First-principles data

crystal	symmetry	method	result
YGeS	P4/nmm	the learned potential PET-MAD, at its own relaxed structure and not DFT's	MLIP-relaxed volume 20.93 Å3/atom; formation energy from a machine learning potential at its own optimized geometries -1.565 eV/atom; energy relative to competing phases from a machine-learning potential at its own optimized geometries 19 meV atom⁻¹
AuThTe	P4/nmm	the learned potential PET-MAD, at its own relaxed structure and not DFT's	MLIP-relaxed volume 27.44 Å3/atom; formation energy from a machine learning potential at its own optimized geometries -1.076 eV/atom; energy relative to competing phases from a machine-learning potential at its own optimized geometries 84 meV atom⁻¹
LiY2Th5	R-3m	the learned potential PET-MAD, at its own relaxed structure and not DFT's	MLIP-relaxed volume 30.45 Å3/atom; formation energy from a machine learning potential at its own optimized geometries 0.046 eV/atom; energy relative to competing phases from a machine-learning potential at its own optimized geometries 51 meV atom⁻¹
AcAt	Fm-3m	the learned potential PET-MAD, at its own relaxed structure and not DFT's	MLIP-relaxed volume 42.84 Å3/atom; formation energy from a machine learning potential at its own optimized geometries -0.628 eV/atom
V3OsSi5	C2	the learned potential PET-OMATPES, at its own relaxed structure and not DFT's	MLIP-relaxed volume 12.84 Å3/atom; formation energy from a machine learning potential at its own optimized geometries -0.281 eV/atom; energy relative to competing phases from a machine-learning potential at its own optimized geometries 239 meV atom⁻¹
Th3Ir3BeP2	P-62m	the learned potential PET-MAD, at its own relaxed structure and not DFT's	MLIP-relaxed volume 18.55 Å3/atom; formation energy from a machine learning potential at its own optimized geometries -0.994 eV/atom; energy relative to competing phases from a machine-learning potential at its own optimized geometries 248 meV atom⁻¹
Cd2InAlS4	I-42m	the learned potential PET-MAD, at its own relaxed structure and not DFT's	MLIP-relaxed volume 24.25 Å3/atom; formation energy from a machine learning potential at its own optimized geometries -0.805 eV/atom; energy relative to competing phases from a machine-learning potential at its own optimized geometries 92 meV atom⁻¹
TiSiAs	P4/nmm	the learned potential PET-MAD, at its own relaxed structure and not DFT's	MLIP-relaxed volume 15.69 Å3/atom; formation energy from a machine learning potential at its own optimized geometries -0.684 eV/atom; energy relative to competing phases from a machine-learning potential at its own optimized geometries 32 meV atom⁻¹
Ti2MoAu	Fm-3m	the learned potential PET-MAD, at its own relaxed structure and not DFT's	MLIP-relaxed volume 16.00 Å3/atom; formation energy from a machine learning potential at its own optimized geometries -0.318 eV/atom; energy relative to competing phases from a machine-learning potential at its own optimized geometries 90 meV atom⁻¹